First-principles data

Task: estimate the r²SCAN result for Cr7Ge (P4/mmm).
Answer: net magnetic moment 0.3 μB per atom